Computed values

We ran PBEsol on orthorhombic Al4As2PSb [Pmm2] (+2.4% strain along [100], no Poisson relaxation) (remark: doubtful) and found that its static dielectric constant ε_0 is 12.3.